First-principles data

Fe(110) (Im-3m)/CuAlSe2(110) (I-42d)
functional: r2SCAN+rVV10 with HSE06 band edges
remark: this method failed a lab check: a barrier's change between two metals on one substrate
electron barrier height: 0.798 eV
hole barrier height: 1.51 eV

GaAs/In0.4375Al0.3125Ga0.25P on GaAs(001)
functional: HSE06 + spin-orbit coupling
electron barrier from GaAs into In0.4375Al0.3125Ga0.25P: 0.190 eV
hole barrier from GaAs into In0.4375Al0.3125Ga0.25P: 0.653 eV
calculated E_g(GaAs): 1.30 eV
calculated E_g(In0.4375Al0.3125Ga0.25P): 2.15 eV

I41/amd Sn(100) on P63/mmc MnSb(10-10)
functional: r2SCAN+rVV10
ideal work of separation (W_sep): 0.962 J/m^2
d_min (film–substrate): 2.73 Å
ΔΦ (Sn relative to MnSb): -0.617 eV

BaTiO3/PbTiO3 heterostructure (substrate: SrTiO3(001))
functional: a dielectric-dependent hybrid + spin-orbit coupling
hole barrier from BaTiO3 into PbTiO3: -0.886 eV
calculated E_g(BaTiO3): 3.20 eV
calculated E_g(PbTiO3): 2.41 eV